First-principles data

formula & system & method & remark & O 1s BE shift (initial state only) vs. mean O BE of the defect-free film [eV] & initial-state ΔBE(O 1s) vs. the same atom without the defect [eV] \\
\hline
indium gallium oxide (amorphous, 1 In per 2 Ga) & O atom (bonded to 2 In and 2 Ga; 2.80 Å from the defect) at an O vacancy holding two H (charge 0; as two H on metals; the missing O was bonded to 3 Ga; nearest metals Ga at 1.9 Å, Ga at 2.3 Å, Ga at 2.4 Å, Ga at 2.9 Å and Ga at 3.0 Å) & DFT-r2SCAN & not checked against measurements; a learned potential made the glass; with the core hole its sign may differ & 0.25 & -0.20 \\
amorphous Ga2O3 & O atom (neighbours Ga at 1.82 Å (which has 4 O), Ga at 1.88 Å (5 O), Ga at 1.93 Å (4 O); 2.4 Å from the defect) at an O vacancy holding one H (charge -1; as H on metal; the missing O was bonded to 3 Ga; nearest metals Ga at 1.4 Å, Ga at 1.5 Å, Ga at 2.6 Å, Ga at 2.8 Å and Ga at 3.4 Å) & DFT-r2SCAN & not checked against measurements; a learned potential made the glass; the structure isn't a minimum in HSE06; metals trap two of the electrons; without the cell's charged background, about 0.2 eV higher per unit of positive charge; with the core hole its sign may differ & -0.07 & -0.93 \\